## PbZrO3 (Pbam), Y on Pb's site, on the 4h site with 8 O neighbours at a mean 2.73 Å, with the pure elements as reservoirs
rev-vdW-DF2 with HSE06 band edges results
remark: not checked against measurements
formation energy with Fermi level in mid gap: -5.42 eV
most stable charge with Fermi level in mid gap: 1 e

## WO3 (P21/c), Cl on O's site, on the 4e site with 2 W neighbours at a mean 1.97 Å, with the pure elements as reservoirs
rev-vdW-DF2 with HSE06 band edges results
remark: not converged with the cell's size; not checked against measurements
formation energy with Fermi level in mid gap: 0.93 eV
most stable charge with Fermi level in mid gap: 1 e

## c-In2O3, Cd at the In position (CdIn), Wyckoff position 24d, 6 O neighbors, mean distance 2.19 Å, chemical potentials referenced to the elemental phases (Δμ_i = 0)
HSE06 results
remark: a lower state may be missing; not checked against measurements
formation energy with Fermi level in mid gap: 3.04 eV
most stable charge with Fermi level in mid gap: -1 e
formation energy with Fermi level at valence band top (charge -1): 4.34 eV

## α-GeTe, La at the Ge position (LaGe), Δμ_i = 0 for all elements, relative to the elemental phases
r2SCAN+rVV10 with HSE06 band edges results
remark: not checked against measurements
formation energy with Fermi level in mid gap: -3.08 eV
most stable charge with Fermi level in mid gap: 1 e